DFT results

Q: What does r2SCAN+rVV10 shifted to the HSE06 gap give for (H3O)2GeF6·2H2O (#14)?
A: The threshold energy for direct absorption of 1 per micrometer is 8.55 eV, the calculated absorption threshold measured from the band-gap energy is 0.65 eV, the threshold energy for direct absorption of 10 per micrometer is 9.38 eV, the direct optical absorption coefficient α at λ = 589 nm is 0.00 per μm and the ideal solar cell efficiency for a 0.5 μm thick absorber with direct absorption only is 0.0 %.

Task: estimate the r2SCAN+U+rVV10 shifted to the HSE06 gap result for RbLaCo2Cl8 (R-3).
Answer: threshold energy for direct absorption of 1 per micrometer 4.59 eV, calculated absorption threshold measured from the band-gap energy 0.22 eV, threshold energy for direct absorption of 10 per micrometer 5.50 eV, direct optical absorption coefficient α at λ = 589 nm 0.00 per μm and ideal solar cell efficiency for a 0.5 μm thick absorber with direct absorption only 0.0 %